Calculated properties

GGA-PBE run on rock-salt boron monoarsenide finished: crystallographic density Dx = 5.791 g cm⁻³, avg. NN distance rNN = 2.308 Å, cell length a = 4.616 Å, shortest distance between boron and a neighbouring atom = 2.308 Å; vs experiment: BAs (F-43m): density 5.22 g/cm³
PET-MAD-S 1.6 (machine-learned potential) run on rhombohedral ZrSiC2 (R3m) finished: lowest q = 0 optical phonon frequency ν_opt (minus sign if imaginary) = 155.7 cm⁻¹
PET-OMat-S (machine-learned potential) run on monoclinic ordered Sc0.5Al0.5N (C2/m) finished: mean atomic volume = 10.1 Å³ per atom
r²SCAN run on Cd2HgTe3 (P3m1) finished: mean atomic volume = 35.4 Å³ per atom
GGA-PBE run on orthorhombic MnFe2Ni3 (Pmma), -1.5% [001] uniaxial strain finished: longest Mn–neighbour distance in the first coordination sphere = 2.571 Å, average strain perpendicular to the loading direction = 1.534 %
GFN1-xTB (tight binding) run on tetragonal In5P2As2Sb (I-4m2) (remark: without LO-TO splitting) finished: ω_max(Γ) = 334 cm⁻¹
GGA-PBEsol run on tetragonal Co9PtNi2 (P4/mmm), +1.5% biaxial strain parallel to (001) finished: average DOS within approximately ±0.4 eV of the Fermi level = 1.119 states/eV per atom, spin polarization ratio near the Fermi energy = -64.39 %, maximum atom-resolved spin moment = 1.667 μ_B, total energy per atom referenced to zero strain = 4.036 meV/atom, average of the two in-plane principal stresses (tension taken as positive) = 3.955 GPa
GGA-PBE run on monoclinic Zr2TiPdSi4 (Pm), +1.2% biaxial strain parallel to (010) finished: calculated band-gap energy = 0.00 eV
PET-OMat-S (machine-learned potential) run on Na4NiPdAs4 (C2/m) finished: Hill-averaged shear modulus GH = 14.12 GPa, modulus of elasticity (Hill average) = 36.29 GPa, Poisson's ratio (Voigt–Reuss–Hill average) = 0.285, vL (polycrystal) = 3.364 km/s, transverse sound velocity vt of the polycrystalline aggregate = 1.843 km/s, Debye temperature from elastic constants = 217.5 K
GGA-PBE run on wurtzite gallium mononitride (P6_3mc) finished: lowest q = 0 optical phonon frequency ν_opt (minus sign if imaginary) = 137.5 cm⁻¹, orientationally averaged electronic relative permittivity εr,∞ = 5.984, n∞ (orientational average) = 2.446; vs experiment: electronic permittivity 5.4 (wurtzite), refractive index 2.33 (wurtzite, visible range)
PET-OMAD-S (machine-learned potential) run on tetragonal ordered W0.5Mo0.5O3 (P4mm), +1% biaxial strain parallel to (001) finished: mean atomic volume = 14.1 Å³ per atom
GGA-PBE run on TiSi2O6 (C222), +3% biaxial strain in the (001) plane finished: longest Si–neighbour distance in the first coordination sphere = 1.649 Å, perpendicular strain ε⊥ along the (001) normal = -3.858 %
PET-OMat-S (machine-learned potential) run on hexagonal Ba2AgAuP2 (P-6m2) finished: Hill-averaged shear modulus GH = 31.16 GPa, modulus of elasticity (Hill average) = 78.74 GPa, single-crystal elastic constant C11 = 112.9 GPa, single-crystal elastic constant C12 = 39.69 GPa, single-crystal elastic constant C13 = 31.68 GPa, single-crystal elastic constant C33 = 77.84 GPa
GGA-PBE run on rhombohedral ordered Hf0.4Zr0.6O2 (R-3m), [0001] axis strained by -3%, remaining dimensions unchanged finished: hole conductivity effective mass (directional harmonic mean) = 0.715 mₑ, total energy per atom referenced to zero strain = 11.39 meV/atom, tension-positive uniaxial stress = -10.80 GPa
revTPSS run on cubic Ca2CrReO6 (Fm-3m), keeping the Sr2CrReO6 lattice (remark: doubtful) finished: net spin moment = 0.10 μB/atom
PBE+D3(BJ) run on trigonal BaAg2S2 (P-3m1), -3% biaxial strain parallel to (10-10) finished: calculated minimum vertical band gap = 0.928 eV